Simulation summary

gaseous BH2(OH), name: hydroxyborane by binary-encounter-Bethe (BEB) theory on Hartree-Fock orbitals with an ωB97M-V threshold (remark: not checked against measurements) → rate coefficient for ionization by electron impact (Maxwell–Boltzmann distribution, k_BT_e = 2 eV) 4.2e-17 m³/s, rate coefficient for ionization by electron impact (Maxwell–Boltzmann distribution, k_BT_e = 3 eV) 4.6e-16 m³/s, rate coefficient for ionization by electron impact (Maxwell–Boltzmann distribution, k_BT_e = 5 eV) 3.9e-15 m³/s, rate coefficient for ionization by electron impact (Maxwell–Boltzmann distribution, k_BT_e = 10 eV) 2.4e-14 m³/s
substitutional hydrogen on an oxygen site, H_O, in amorphous indium gallium zinc oxide (In:Ga:Zn = 3:1:2), charge state +1, H bonded to two In atoms (1.85 and 1.99 Å), closest O 2.75 Å away from H by r2SCAN (remark: a learned potential made the glass; this method's wavenumbers just missed their lab check) → highest harmonic vibrational frequency of H 1508 1/cm, Bader charge of the hydrogen atom -0.47 e